First-principles data

r2SCAN+rVV10 run on Be(NH3)2F2 [P21/c] finished: Pugh ratio (K/G) = 2.55, compressional wave velocity = 4.90 km s⁻¹, transverse elastic wave velocity vt = 2.49 km s⁻¹, average sound velocity = 2.79 km s⁻¹, Debye temperature = 426 K, minimal lattice thermal conductivity (k_min) = 1.4 W/mK